DFT results

Task: estimate the MS2 result for RuNi3Si2 (P4mm).
Answer: volume 12 Å³ per atom